DFT results

tetragonal Al5NiRu4 (space group P4/mmm, #123) was studied in r2SCAN, where its σ_abs/V for a small spherical nanoparticle in water at λ = 400–700 nm equals 25 μm²/μm³ and its σ_abs/V for a small spherical nanoparticle in water at λ = 700–1350 nm equals 6.1 μm²/μm³. cubic AlCa3FeO12Si3 (space group Ia-3, #206) was studied in r2SCAN+U, where its Vzz(Ca) equals -3.56 ×10²¹ V/m², its Ca quadrupolar asymmetry parameter ηQ equals 0.24, its magnitude of e²qQ/h at the Ca site equals 3.51 MHz, its highest Ca NQR frequency equals 0.748 MHz, its Vzz(Fe) equals 3.59 ×10²¹ V/m² and its Fe quadrupolar asymmetry parameter ηQ equals 0.00. Within r2SCAN, orthorhombic B5Ni12Zn (space group Immm, #71) is found to have a ρλ product along the least favorable axis of 25.9 ×10⁻¹⁶ Ω m². Within r2SCAN+U, cubic Dy2O7V2 (space group Fd-3m, #227) is found to have an effective valence band density of states (300 K) of 1.5e+21 cm⁻³, a ΔE to next VB (same spin) of 0.00 eV and an energy distance to the opposite-spin VBM of 1.30 eV.